{"compound": "interstitial B at the Σ3 (111)[1-10] symmetric tilt grain boundary in fluorite NiSi2", "system": "best interstitial site found, one segregated atom per 0.88 nm² of boundary plane", "method": "DFT-r2SCAN", "remark": "not checked against measurements", "segregation energy relative to an interstitial site in bulk NiSi2 (negative = favourable) [eV]": -3.49}